Relaxed structures from a DFT study of interstitial C at the threading screw (c-type) dislocation in AlN (P63mc)

They can include metastable forms and reference structures, such as a clean host or a free molecule. Learned potentials proposed many of the starting structures, and made any amorphous part.

The defect in the dipole's cell (Al336CN336), relaxed in r2SCAN:
673
Lattice="17.0646 -18.8737 2.4891 20.2065 18.8737 -2.4891 0 0 9.9566" pbc="T T T"
N 26.64 11.672 -1.419
N 15.831 14.349 -1.38
N 17.369 11.681 -1.349
N 20.451 11.696 -1.218
N 23.548 11.689 -1.241
N 18.897 14.414 -1.137
N 22 14.403 -1.071
Al 14.23 9.887 -1.022
Al 26.671 9.868 -0.87
Al 15.792 12.559 -0.857
Al 15.8 7.223 -0.818
Al 17.348 9.892 -0.773
N 20.442 17.113 -0.839
Al 25.119 7.176 -0.729
Al 20.449 9.892 -0.657
Al 23.56 9.883 -0.688
Al 25.116 12.572 -0.682
Al 18.897 7.194 -0.638
Al 22.006 7.191 -0.606
Al 18.892 12.594 -0.647
Al 22.003 12.585 -0.588
Al 17.326 15.292 -0.574
Al 17.344 4.506 -0.54
Al 23.565 4.493 -0.48
Al 20.448 4.5 -0.439
Al 20.445 15.283 -0.425
Al 18.896 1.811 -0.202
Al 21.997 1.806 -0.175
Al 25.112 1.797 -0.233
N 31.304 1.942 -0.16
N 4.921 4.51 -0.118
Al 17.312 -0.879 0.118
Al 20.428 -0.881 0.12
Al 1.808 0.886 0.06
Al 4.9 0.882 0.074
Al 35.973 0.887 0.086
N 7.983 4.616 0.094
Al 14.119 -0.923 0.212
Al 23.531 -0.881 0.184
Al 7.94 0.925 0.244
Al 32.79 0.978 0.179
N 9.334 2.074 0.17
N 32.846 4.544 0.167
N 28.086 -2.014 0.273
Al 26.599 -0.915 0.397
N 9.598 7.207 0.408
Al 15.766 -3.58 0.507
Al 6.457 3.595 0.473
N 11.065 -4.506 0.602
Al 25.07 -3.596 0.595
N 11.158 4.505 0.592
N 11.151 9.89 0.556
N 29.764 -4.521 0.689
Al 11.062 1.494 0.674
N 29.7 4.48 0.684
Al 12.663 -3.532 0.829
Al 31.339 3.534 0.847
Al 7.979 6.348 0.81
N 12.708 7.204 0.766
Al 26.606 -6.331 0.925
Al 9.448 3.769 0.882
N 28.185 7.18 0.888
N 14.257 9.894 0.879
Al 28.1 -3.715 1.02
N 31.42 -1.919 0.991
Al 29.687 -1.348 1.004
N 12.87 1.961 1.046
N 26.632 9.869 1.029
N 15.81 12.593 1.041
N 7.974 -4.494 1.051
N 14.279 4.553 1.107
N 15.815 7.209 1.083
N 17.36 9.899 1.127
Al 11.127 -6.291 1.178
N 9.557 -1.744 1.217
N 26.609 4.481 1.164
Al 11.117 6.303 1.173
N 25.08 7.182 1.168
N 20.448 9.896 1.245
N 23.54 9.892 1.212
N 25.089 12.591 1.221
Al 9.569 -9.002 1.318
Al 29.734 -6.312 1.28
N 4.897 -4.481 1.335
Al 29.78 6.263 1.273
N 18.898 7.183 1.263
N 21.991 7.184 1.296
Al 12.671 8.996 1.323
N 18.903 12.611 1.254
N 21.996 12.602 1.312
N 17.353 15.321 1.324
N 28.105 1.739 1.446
N 17.343 4.473 1.36
N 23.534 4.475 1.423
Al 8.013 -6.309 1.549
Al 31.312 -3.663 1.548
Al 9.56 -3.626 1.508
N 6.426 -1.779 1.518
N 34.386 -1.729 1.541
N 20.438 4.474 1.463
Al 28.221 8.97 1.469
Al 14.227 11.684 1.463
N 20.451 15.307 1.474
N 3.346 -1.771 1.647
N 15.765 1.748 1.597
Al 28.189 3.609 1.628
Al 12.702 3.679 1.565
Al 14.235 6.343 1.583
Al 15.787 9.005 1.621
N 18.874 1.769 1.699
N 21.973 1.769 1.728
N 25.03 1.776 1.666
Al 26.659 6.291 1.658
Al 25.103 8.978 1.726
Al 26.65 11.644 1.663
Al 17.34 11.689 1.73
Al 15.782 14.377 1.693
Al 17.333 6.297 1.824
Al 18.891 8.99 1.8
Al 21.997 8.99 1.84
Al 23.551 11.681 1.836
Al 6.464 -3.615 1.907
Al 15.77 3.606 1.929
Al 20.442 6.294 1.93
Al 23.55 6.295 1.886
Al 20.442 11.69 1.858
Al 18.883 14.391 1.939
N 17.303 -0.93 2.013
N 20.43 -0.922 2.021
N 1.804 0.927 1.96
N 4.904 0.928 1.979
N 35.96 0.94 1.98
Al 25.099 3.614 2.021
Al 21.997 14.38 2.006
Al 3.353 -3.602 2.057
N 14.095 -0.977 2.132
N 23.548 -0.926 2.088
N 7.945 0.936 2.108
N 32.757 1.028 2.099
Al 18.88 3.602 2.099
Al 21.989 3.603 2.128
Al 7.882 -0.892 2.216
Al 32.814 -0.872 2.154
Al 10.673 -0.73 2.196
Al 14.131 0.946 2.201
Al 20.441 17.073 2.238
N 18.878 -14.369 2.311
N 18.873 -3.608 2.284
N 21.988 -3.608 2.319
Al 1.794 -0.907 2.345
Al 4.89 -0.913 2.32
N 26.652 -0.947 2.277
Al 35.95 -0.899 2.32
Al 29.309 0.638 2.289
Al 26.517 0.91 2.347
N 15.761 -14.358 2.388
N 15.751 -3.617 2.403
Al 17.311 0.911 2.359
Al 20.422 0.912 2.409
Al 23.511 0.918 2.432
N 10.969 0.987 2.429
N 6.476 3.62 2.379
N 17.324 -11.678 2.501
N 20.433 -11.673 2.48
N 18.878 -8.983 2.524
N 17.32 -6.294 2.502
N 20.432 -6.289 2.461
N 25.099 -3.614 2.497
N 23.527 -11.643 2.608
N 15.77 -8.994 2.629
N 21.984 -8.972 2.566
N 23.545 -6.295 2.571
N 14.209 -11.661 2.673
N 14.206 -6.339 2.695
N 12.636 -3.684 2.734
Al 15.741 -1.767 2.744
Al 18.87 -1.779 2.693
Al 21.983 -1.779 2.73
Al 3.357 1.783 2.653
Al 34.413 1.799 2.718
N 9.554 3.693 2.74
N 8.025 6.326 2.71
Al 17.325 -15.288 2.843
Al 20.426 -15.293 2.838
N 25.101 -8.989 2.752
N 26.649 -6.315 2.825
Al 6.436 1.783 2.764
N 31.299 3.705 2.757
N 12.639 -8.992 2.88
Al 20.427 -4.474 2.943
N 28.18 -3.66 2.915
Al 25.09 -1.778 2.877
N 29.741 -1.103 2.865
Al 14.222 -15.274 2.988
Al 18.881 -12.592 3.02
N 11.069 -11.68 2.982
Al 17.327 -4.476 2.983
Al 23.526 -4.479 3.049
Al 9.493 1.846 3.04
Al 4.911 4.486 2.958
Al 15.78 -12.585 3.113
Al 21.973 -12.585 3.076
Al 17.336 -9.892 3.141
Al 20.428 -9.884 3.112
Al 18.881 -7.18 3.083
Al 21.974 -7.174 3.121
N 11.08 -6.305 3.079
N 11.158 6.278 3.074
Al 23.514 -9.869 3.234
N 9.529 -8.995 3.216
Al 15.791 -7.201 3.198
N 29.772 -6.294 3.179
Al 14.24 -4.539 3.183
Al 7.978 4.521 3.225
Al 32.904 4.552 3.207
N 29.735 6.3 3.176
N 12.705 8.974 3.224
Al 14.232 -9.882 3.316
Al 25.068 -7.195 3.306
Al 26.593 -4.519 3.342
Al 12.726 -1.961 3.323
Al 28.172 -1.851 3.336
Al 31.383 1.979 3.312
Al 12.677 -12.569 3.352
N 7.953 -6.335 3.449
N 9.421 -3.73 3.378
N 31.329 -3.581 3.443
N 28.189 8.983 3.37
N 14.26 11.673 3.362
Al 26.63 -9.879 3.487
Al 12.676 -7.204 3.476
N 12.671 3.522 3.463
N 28.065 3.732 3.499
N 14.249 6.274 3.477
Al 9.564 7.192 3.479
N 15.807 8.978 3.52
Al 11.119 -9.901 3.616
Al 28.181 -7.192 3.606
N 26.604 6.328 3.561
N 25.077 8.991 3.627
Al 11.119 9.885 3.636
N 17.364 11.68 3.629
N 26.631 11.664 3.565
N 15.834 14.366 3.588
Al 11.098 -4.517 3.666
Al 11.073 4.495 3.69
Al 29.748 4.512 3.739
N 17.347 6.27 3.723
N 18.903 8.977 3.701
N 21.992 8.985 3.742
N 23.543 11.697 3.738
Al 9.563 -7.215 3.835
Al 29.73 -4.511 3.761
N 6.425 -3.58 3.817
N 10.962 -1.38 3.798
N 29.631 1.404 3.841
N 15.786 3.563 3.82
N 20.442 6.274 3.83
N 23.531 6.279 3.789
N 20.45 11.695 3.76
N 18.903 14.405 3.842
N 25.071 3.583 3.929
Al 12.661 7.19 3.856
N 22.003 14.405 3.908
N 3.338 -3.574 3.957
N 32.833 -0.831 4.049
N 18.885 3.574 3.997
N 21.981 3.574 4.028
Al 28.218 7.195 3.958
Al 14.225 9.883 3.957
Al 31.206 -1.797 4.119
N 7.904 -0.873 4.063
N 14.125 0.866 4.116
Al 26.661 9.87 4.112
Al 15.789 12.569 4.115
N 20.459 17.11 4.14
Al 7.963 -4.6 4.167
Al 9.285 -2.061 4.202
N 1.795 -0.877 4.244
N 4.881 -0.878 4.22
N 35.96 -0.868 4.216
N 26.548 0.876 4.21
Al 14.197 4.488 4.16
Al 15.775 7.192 4.16
Al 17.338 9.885 4.205
N 17.309 0.877 4.251
N 20.426 0.882 4.307
N 23.519 0.881 4.331
Al 12.46 1.767 4.276
Al 27.953 2.05 4.308
Al 26.615 4.592 4.281
Al 18.884 7.19 4.339
Al 25.091 7.215 4.253
Al 20.443 9.891 4.322
Al 23.549 9.895 4.292
Al 18.891 12.589 4.332
Al 25.114 12.578 4.298
Al 4.896 -4.507 4.413
Al 17.313 4.495 4.436
Al 21.992 7.196 4.374
Al 22.001 12.588 4.392
Al 17.337 15.282 4.408
Al 20.432 4.499 4.539
Al 23.538 4.505 4.501
N 15.807 -1.823 4.64
N 18.897 -1.807 4.592
N 22.013 -1.807 4.63
Al 34.363 -1.788 4.601
N 3.393 1.812 4.553
Al 15.707 1.803 4.616
N 34.5 1.858 4.603
Al 20.449 15.281 4.554
N 17.322 -15.252 4.742
N 20.432 -15.26 4.738
Al 3.344 -1.809 4.731
Al 6.43 -1.812 4.653
N 6.526 1.808 4.666
N 20.445 -4.493 4.843
N 25.16 -1.804 4.779
Al 18.86 1.809 4.769
Al 21.974 1.813 4.813
Al 25.069 1.82 4.777
N 14.208 -15.228 4.883
N 18.884 -12.572 4.92
N 17.334 -4.502 4.883
N 9.708 1.854 4.898
N 4.948 4.501 4.861
N 15.77 -12.56 5.012
N 21.99 -12.568 4.977
N 17.334 -9.887 5.04
N 20.44 -9.878 5.013
N 18.887 -7.188 4.983
N 21.997 -7.182 5.022
N 23.566 -4.493 4.951
Al 1.834 0.887 5.037
Al 36.023 0.896 5.048
Al 17.321 -17.084 5.14
N 23.544 -9.872 5.133
N 15.791 -7.22 5.096
N 14.267 -4.613 5.08
Al 17.348 -0.881 5.086
Al 20.445 -0.88 5.097
Al 4.942 0.879 5.064
N 31.629 2.122 5.139
N 8.063 4.514 5.116
N 32.942 4.649 5.1
N 12.658 -12.518 5.242
N 14.214 -9.866 5.214
N 25.107 -7.197 5.204
N 26.672 -4.508 5.234
N 12.911 -2.074 5.156
Al 14.304 -0.927 5.237
Al 23.555 -0.876 5.161
Al 8.134 0.919 5.173
Al 33.013 0.959 5.197
N 28.364 -1.773 5.267
Al 18.881 -14.391 5.389
N 26.664 -9.888 5.386
N 12.648 -7.204 5.378
Al 18.889 -3.574 5.364
Al 21.99 -3.574 5.399
Al 26.682 -0.846 5.36
N 9.611 7.195 5.377
Al 15.783 -14.382 5.468
N 11.09 -9.887 5.517
N 28.222 -7.202 5.504
Al 20.435 -6.273 5.539
Al 15.791 -3.594 5.469
Al 6.483 3.578 5.468
N 11.153 9.882 5.534
Al 17.339 -11.689 5.579
Al 20.431 -11.685 5.558
Al 18.886 -8.981 5.601
Al 21.978 -8.973 5.646
Al 17.341 -6.282 5.577
N 11.086 -4.504 5.567
Al 25.09 -3.571 5.586
Al 29.93 1.555 5.643
N 11.181 4.5 5.583
N 29.74 4.491 5.633
Al 14.241 -11.665 5.746
Al 23.515 -11.67 5.695
Al 15.799 -8.997 5.709
N 9.534 -7.204 5.736
Al 23.534 -6.275 5.65
N 29.788 -4.518 5.655
Al 11.18 -1.503 5.652
Al 25.079 -8.986 5.83
Al 14.266 -6.348 5.787
Al 9.583 3.524 5.804
Al 8.02 6.292 5.781
N 12.705 7.192 5.753
Al 26.63 -6.296 5.901
Al 12.796 -3.773 5.864
Al 31.478 3.808 5.871
N 28.189 7.192 5.861
N 14.257 9.887 5.856
Al 12.677 -8.995 5.958
Al 28.187 -3.596 5.953
N 9.371 -1.964 6.015
N 31.368 -1.843 6.043
N 14.268 4.486 6.043
N 26.643 9.891 6.012
N 15.816 12.581 6.015
Al 11.124 -11.681 6.068
Al 11.126 -6.305 6.143
N 7.962 -4.555 6.071
N 28.128 1.894 6.14
N 15.809 7.191 6.056
N 17.359 9.89 6.104
N 12.685 1.737 6.211
N 26.628 4.519 6.187
Al 11.115 6.283 6.163
Al 29.78 6.279 6.25
N 18.9 7.182 6.24
N 25.085 7.195 6.155
N 20.45 9.896 6.224
N 23.543 9.899 6.193
N 18.905 12.607 6.234
N 25.1 12.602 6.197
Al 9.571 -8.997 6.293
Al 29.734 -6.3 6.262
N 4.896 -4.473 6.314
N 17.345 4.478 6.338
N 21.996 7.183 6.276
Al 12.673 8.987 6.302
N 22.001 12.604 6.292
N 17.355 15.316 6.312
N 20.446 4.473 6.44
N 23.548 4.466 6.401
Al 28.227 8.982 6.449
Al 14.23 11.677 6.437
Al 9.539 -3.684 6.535
Al 31.31 -3.645 6.496
N 34.422 -1.758 6.502
Al 29.813 -1.065 6.468
N 15.817 1.776 6.52
Al 12.682 3.618 6.498
Al 14.23 6.3 6.536
N 20.456 15.307 6.453
Al 8.007 -6.346 6.551
N 3.364 -1.767 6.633
N 6.476 -1.75 6.55
Al 15.785 8.992 6.594
Al 26.672 11.678 6.641
N 25.148 1.738 6.676
N 18.897 1.772 6.67
N 22.007 1.769 6.712
Al 28.201 3.629 6.653
Al 26.665 6.318 6.663
Al 25.11 8.993 6.709
Al 17.343 11.679 6.707
Al 15.792 14.352 6.677
Al 17.335 6.298 6.802
Al 18.894 8.988 6.778
Al 22.002 8.991 6.819
Al 20.447 11.69 6.837
Al 23.56 11.689 6.815
Al 6.47 -3.608 6.887
N 1.84 0.927 6.937
N 36.031 0.941 6.95
Al 15.778 3.611 6.906
Al 20.446 6.294 6.908
Al 23.557 6.292 6.865
Al 18.888 14.389 6.918
N 17.357 -17.05 7.036
Al 3.357 -3.598 7.04
N 17.345 -0.928 6.992
N 20.448 -0.922 6.998
N 4.953 0.93 6.958
N 33.045 0.957 7.047
Al 25.119 3.597 7.002
Al 22.006 14.383 6.984
N 14.298 -0.941 7.103
N 23.559 -0.93 7.057
Al 32.898 -0.873 7.136
N 8.157 0.975 7.093
Al 18.888 3.604 7.074
Al 22.001 3.601 7.112
Al 8.108 -0.948 7.161
Al 11.58 0.71 7.188
N 30.257 0.701 7.204
Al 14.366 0.885 7.213
Al 20.45 17.075 7.215
N 18.896 -14.368 7.289
N 18.886 -3.607 7.264
N 21.996 -3.608 7.298
N 26.693 -0.958 7.251
Al 1.811 -0.906 7.324
Al 4.928 -0.91 7.303
Al 35.97 -0.898 7.291
Al 17.353 0.913 7.333
N 15.79 -14.348 7.368
N 20.438 -6.293 7.439
N 15.773 -3.619 7.375
N 11.269 -1.006 7.416
Al 20.448 0.913 7.385
Al 23.572 0.913 7.405
Al 26.782 0.949 7.386
N 6.499 3.618 7.364
N 17.337 -11.673 7.479
N 20.445 -11.678 7.459
N 18.886 -8.984 7.502
N 21.993 -8.982 7.545
N 17.33 -6.296 7.478
N 23.549 -6.297 7.549
N 25.105 -3.611 7.48
N 23.552 -11.674 7.592
N 14.236 -11.627 7.646
N 15.781 -8.982 7.609
Al 3.388 1.784 7.629
N 25.104 -8.999 7.728
N 14.222 -6.325 7.688
N 12.691 -3.699 7.724
Al 18.893 -1.778 7.676
Al 21.994 -1.778 7.708
Al 6.51 1.767 7.7
Al 34.516 1.798 7.739
N 9.612 3.679 7.709
N 31.35 3.693 7.712
N 8.038 6.336 7.672
Al 17.346 -15.286 7.823
Al 20.445 -15.294 7.816
N 26.65 -6.332 7.793
N 28.197 -3.684 7.839
Al 15.81 -1.784 7.765
Al 25.091 -1.763 7.841
N 12.644 -8.981 7.859
Al 20.435 -4.477 7.922
Al 4.924 4.48 7.94
Al 14.254 -15.259 7.959
Al 18.89 -12.592 7.999
N 11.086 -11.667 7.973
N 11.084 -6.281 8.045
Al 17.339 -4.481 7.959
Al 23.53 -4.48 8.029
Al 12.751 -1.854 8.032
Al 31.532 1.842 7.959
Al 15.793 -12.575 8.087
Al 21.986 -12.595 8.058
Al 17.342 -9.889 8.12
Al 20.434 -9.888 8.091
Al 18.887 -7.182 8.062
Al 21.979 -7.181 8.099
N 11.162 6.3 8.064
Al 23.525 -9.889 8.211
N 9.534 -8.976 8.195
Al 15.801 -7.194 8.185
N 29.77 -6.3 8.163
Al 14.268 -4.523 8.211
Al 8.007 4.535 8.155
Al 32.919 4.523 8.234
N 29.734 6.236 8.152
N 12.709 8.986 8.202
Al 12.722 -12.51 8.343
Al 14.244 -9.862 8.298
Al 25.069 -7.205 8.28
Al 26.602 -4.54 8.291
C 29.436 0.313 8.3
Al 9.524 1.956 8.294
N 28.194 8.959 8.349
N 14.263 11.674 8.337
N 7.993 -6.277 8.446
N 31.344 -3.63 8.392
N 9.571 -3.529 8.433
Al 28.04 -1.936 8.366
N 29.702 -1.141 8.368
N 12.824 3.724 8.367
N 14.29 6.329 8.437
Al 26.632 -9.892 8.463
Al 12.679 -7.192 8.45
Al 9.566 7.196 8.463
N 15.819 8.996 8.495
Al 11.122 -9.886 8.599
Al 28.18 -7.201 8.585
N 28.201 3.427 8.555
N 26.647 6.246 8.557
N 25.093 8.969 8.606
Al 11.118 9.881 8.613
Al 11.168 -4.501 8.665
Al 29.73 -4.515 8.739
Al 29.805 4.426 8.747
Al 11.146 4.512 8.65
N 17.361 6.28 8.704
N 18.909 8.98 8.679
N 21.999 8.981 8.719
Al 9.58 -7.196 8.826
N 6.455 -3.565 8.778
N 11.286 1.37 8.782
N 15.818 3.577 8.816
N 20.453 6.274 8.808
N 23.544 6.267 8.763
Al 12.679 7.205 8.822
N 3.353 -3.573 8.938
N 25.087 3.55 8.892
Al 28.234 7.163 8.947
N 32.884 -0.843 9.005
N 18.906 3.574 8.974
N 21.997 3.572 9.009
Al 8.041 -4.493 9.126
Al 31.388 -1.894 9.103
N 8.114 -0.867 9.076
N 14.345 0.867 9.06
Al 9.773 -1.772 9.236
N 1.81 -0.878 9.224
N 4.932 -0.877 9.196
N 35.97 -0.868 9.191
N 17.365 0.878 9.232
Al 12.961 2.055 9.191
Al 26.696 4.447 9.237
Al 14.279 4.595 9.16
N 26.631 0.822 9.3
N 20.447 0.879 9.283
N 23.54 0.867 9.298
Al 4.924 -4.495 9.389
Al 28.35 1.594 9.495
N 3.36 1.813 9.527
Al 6.531 -1.805 9.57
N 18.871 -1.806 9.577
N 21.991 -1.811 9.609
Al 34.383 -1.779 9.591
N 6.444 1.824 9.595
N 34.414 1.827 9.642
N 17.339 -15.251 9.724
N 20.448 -15.259 9.716
Al 3.373 -1.806 9.701
N 15.731 -1.808 9.667
N 25.096 -1.834 9.744
Al 15.813 1.81 9.658
N 20.431 -4.494 9.822
N 14.233 -15.236 9.864
N 18.886 -12.569 9.899
N 17.309 -4.495 9.861
N 23.543 -4.508 9.929
N 12.55 -1.858 9.89
N 15.774 -12.555 9.988
N 21.995 -12.573 9.958
N 17.327 -9.878 10.02
N 20.436 -9.879 9.991
N 18.876 -7.185 9.963
N 21.987 -7.186 9.999
Al 17.359 -17.084 10.123
N 23.539 -9.877 10.108
N 15.765 -7.192 10.082
N 14.188 -4.516 10.102
N 12.669 -12.541 10.239
N 14.21 -9.866 10.196
N 25.09 -7.218 10.18
N 26.625 -4.579 10.191
N 12.633 -7.199 10.349
Al 18.873 -3.575 10.342
Al 15.795 -14.375 10.444
Al 18.892 -14.388 10.367
N 26.662 -9.888 10.364
Al 21.977 -3.578 10.376
Al 20.433 -11.685 10.537
N 11.085 -9.899 10.496
N 28.214 -7.209 10.486
Al 20.427 -6.273 10.517
Al 17.339 -11.683 10.558
Al 18.882 -8.979 10.58
Al 21.974 -8.976 10.622
Al 17.329 -6.275 10.56
Al 23.524 -6.285 10.626
Al 14.244 -11.666 10.734
Al 23.52 -11.673 10.665
Al 15.787 -8.982 10.689
N 9.537 -7.202 10.723
Al 25.072 -8.997 10.808
Al 14.224 -6.297 10.76
Al 12.671 -8.992 10.936
Al 11.118 -11.703 11.041
N 17.319 -17.057 12.023
